Calculated properties

ditantalum nitride in P3̄m1, oxygen atoms randomly occupying nitrogen lattice sites, N-site fraction 18%, overall site fraction 6.1/100, no phonons, direction-averaged
functional: r2SCAN + Kubo-Greenwood on PBEsol geometries
remark: not checked against measurements; the extrapolation to zero broadening is over 20% unsure; a cell changed shape, which a film might not allow
residual resistivity ρ_0: 13.0 micro-ohm cm
ratio of residual resistivity ρ_0 to defect content: 2.1 μΩ cm per % of sites

amorphous SiO2 with 4.1 OH per nm², reaction O-H* + Mo(PhEt)2 → O-Mo(PhEt)(PhEt·H)* (Mo(PhEt)2 = bis(ethylbenzene)molybdenum) at a full inhibitor layer of bis(dimethylamino)dimethylsilane (bound by SiMe2(NMe2)2 + H* → SiC4H12N* + C2H7N; 2.1 per nm²), less one molecule per cell,, 1.45 nm² cell, gas at 10 Pa
functional: transition-state theory on ωB97M-V//r2SCAN+rVV10
remark: not checked against measurements; a lower path may exist; a spectator ligand has slipped on or left its metal; an unconfirmed saddle; one patch of a glass that a learned potential made; the reference layer relaxed to a lower form; the slab has a lower form; with estimated vibrations
Arrhenius activation energy at 250 °C, relative to the adsorbed state: 2.75 eV
log10 of the surface reaction rate constant relative to the adsorbed state, k in s⁻¹, T = 250 °C: -13.8
base-10 logarithm of the reverse rate coefficient in s⁻¹ at 250 °C: -4.7
log10 of the reactive uptake coefficient at 250 °C: -23.2

amorphous phase of InGaZnO₄ (270 K/ps quench), Ga atom (bonded to 4 O and 1 H; to 4 O without the defect; 1.75 Å from the defect) at an O vacancy holding one H (charge +1; as H on metal; the missing O was bonded to 1 In and 2 Ga; nearest metals Ga at 1.8 Å, Ga at 2.0 Å, In at 2.5 Å, In at 3.2 Å and Zn at 3.2 Å)
functional: HSE06 on r2SCAN geometries
remark: such values missed their lab check; a learned potential made the glass; includes a lasting rearrangement of the glass
⁷¹Ga quadrupole coupling constant (C_Q): -33.5 MHz

elementary step *Al(CH₃) + *H → *Al + *CH₄ over Rh(211)
functional: harmonic transition-state theory on r2SCAN+rVV10//rev-vdW-DF2
remark: the same calculation in rev-vdW-DF2 missed its lab check on barriers; the slab's lower magnetic state isn't used
log10 k_fwd (s⁻¹ per site, unit coverages) at 200 °C: -0.6
log10 k_fwd (s⁻¹ per site, unit coverages) at 300 °C: 1.7
log10 k_fwd (s⁻¹ per site, unit coverages) at 400 °C: 3.3
log10 of the reverse rate constant in s⁻¹ at 300 °C, per site at unit coverages: 4.2

AlN in the amorphous state, reaction Al-N + HCl → Al-Cl + H-N of one molecule with one Al-N bond, for one 1.85 Å bond chosen for a low-energy transition state, attacked Al bonded to 4 N, leaving N bonded to 4 Al at 88°, 92° and 113° to that bond
functional: PBE0-D3(BJ) on r2SCAN+rVV10 geometries
remark: a learned potential made the glass; the molecule falls apart with no barrier; the attacked bond doesn't fully break
calculated band gap E_g of the simulation cell (Γ point, product): 4.39 eV

an O vacancy in amorphous In-Ga-Zn oxide (In:Ga:Zn = 1:1:4), 156-atom sample no. 5, Fermi level at the conduction band minimum, against ½O2
functional: HISS
remark: a learned potential made the glass; not checked against measurements; the highest saddle's energy is only estimated; corrected for the glass's own relaxation
sum of the lowest formation energy and the long-range migration barrier, charge +2: 4.67 eV

molybdenum in Im3̄m, monovacancy (Vac_Mo), larger supercell with 250 lattice sites
functional: r²SCAN
remark: this method missed its lab check on diffusion in compounds, but not in pure metals
E_m: 1.37 eV

Hf2Si in I4/mcm, jump of one host Hf atom into a neighboring Hf vacancy, 3.11 Å jump with fractional vector 0.19, -0.19, -0.5
functional: r2SCAN + a wind-force scattering model
remark: this method missed its lab check; its sign is often wrong in transition metals
electromigration wind-force coefficient K, Z*_wind × ρ, with j parallel to the jump vector (negative = force in the direction of electron flow): 405 micro-ohm cm
wind-force parameter K = Z*_w ρ for c-axis current (negative when the electron wind pushes the atom along the electron flow): 143 micro-ohm cm
electromigration wind-force coefficient K, Z*_wind·ρ, current ⊥ c (negative when the force is along the electron flow): 991 micro-ohm cm

wurtzite ZnS with Ca on 16.7% of the cation sites, stress-free, one quasi-random Zn40Ca8S48 cell
functional: PBEsol
remark: not checked against measurements; functionals disagree widely
kt²: 6.8 %

ring opening of SiF₂O(SiH₂O), a cluster model of strained SiO₂, by HF₂⁻ in aqueous solution at the Si–O bond of SiF₂-O, 3 extra explicit H2O, [etchant] = 1 M, associative pathway
functional: ωB97M-V/SMD//B3LYP-D4
remark: this method missed its lab check
free energy of activation ΔG_act (25 °C, max. rise from reactants or any prior minimum): 35.3 kJ/mol
common logarithm of the transition-state theory (TST) rate per bond per second in 1 molar etchant at 25 °C: 6.6

zinc-blende GeSi, phosphorus-for-germanium substitution next to a silicon vacancy defect (P_Ge–Vac_Si), atomically ordered alloy, global-minimum geometry for each charge state q
functional: HSE06
remark: a charge isn't stable at this strain; not checked against measurements
charge transition level ε(+1/0) relative to the VBM at -2% biaxial strain in the (001) plane, most favorable defect orientation: -0.039 eV

RuCp(CO) adsorbed on Ru(10-11)
functional: optB88-vdW//rev-vdW-DF2
remark: the same calculation in rev-vdW-DF2 missed its lab check
E_f (vs. Ru(s), CH₄(g), H₂O(g), H₂(g)): 4.87 eV

silicon, substitutional indium impurity next to a substitutional tin impurity (In_Si–Sn_Si), charge 0, spin 1/2, about C3v symmetry, nucleus: Si with 4 Si at 2.35 to 2.36 Å, 3.76 Å from the atom with the most spin, mean of 3 alike
functional: r2SCAN on HSE06 geometries
N↑ − N↓ in the atom's Voronoi cell: 0.029 electrons

a free-standing (101) film of 7 cation layers cut from monoclinic (P21/c) HfO2, bare
functional: r2SCAN+rVV10
remark: not checked against measurements
d_1,2 (cation layers numbered from the surface, mean of both surfaces): 1.213 Å
d_2,3 (cation layers numbered from the surface, mean of both surfaces): 1.971 Å
d_3,4 (cation layers numbered from the surface, mean of both surfaces): 1.639 Å

HZO in Pc, titanium-for-hafnium substitution (Ti_Hf), polar orthorhombic phase, Hf and Zr in alternate (001) planes, charge +2, spin 1, about C1 symmetry, nucleus: O with 1 Ti at 1.94 Å, 2 Zr at 2.16 to 2.36 Å and 1 Hf at 2.31 Å, 2.66 Å from the atom with the most spin
functional: HSE06
remark: a lower, rearranged state exists
p-orbital spin population in the atom's PAW sphere: 0.027 electrons

single Si vacancy in the near-interface region of SiO₂ on (110)-oriented Si, Δz = 4.7 Å into Si from interface 1, site with coordination 4 (all Si)
functional: HSE06
remark: one site in one model; this method missed its lab check
isotropic Si-29 hyperfine coupling constant of the atom with the largest spin density, charge state -1: -379.0 MHz